## ordered Hf₀.₅Ti₀.₅Si (space group P2₁/m), (010)-oriented surface, 3.7 Å slab
DFT (PBE) results
remark: doubtful: it includes the strain energy of another functional's geometry
specific surface energy: 1.9 J/m2

## TaP (tantalum monophosphide) (space group I4₁md)
PET-MAD-S 1.6+D3(BJ) (machine-learned potential) results
mean atomic volume: 15 Å^3/atom

## AgKO₃Si (space group C2/c), (001)-oriented surface, 10.0 Å slab
PBE+D3(BJ) results
remark: doubtful: it includes the strain energy of another functional's geometry
specific surface energy: 0.1 J/m2

## C14 Laves phase BaMg₂, (101̄0)-oriented surface, 5.7 Å slab
r2SCAN meta-GGA results
mean nearest-neighbour (NN) spacing: 3.277 Å
distance between the top and bottom atomic planes of the slab: 4.100 Å
smallest interatomic separation: 2.984 Å